First-principles data

Calculations on a (1 1 0)-oriented CoNiSi4 surface in No. 141 (7.6 Å thin film) with GGA-PBEsol yield an electron work function of 5.05 eV.
Calculations on a (0 0 1)-oriented tetrapalladium sulfide surface in No. 114 (11.1 Å thin film) with GGA-PBEsol yield an electron work function of 4.79 eV.
With GGA-PBEsol, we obtain for the (10-10) surface of PtCrSb2 in P-3m1 (14.3 Å film) an electron work function of 4.73 eV.
Calculations on a (10-10)-oriented Ir2AlSi2 surface in No. 164 (7.1 Å thin film) with GGA-PBEsol yield an electron work function of 4.85 eV.